First-principles data

* orthorhombic Sr2HfO4 (No. 61): HSE06 calculated bandgap energy 5.67 eV
* orthorhombic Y2Te3 (No. 70): r2SCAN calculated bandgap energy 1.00 eV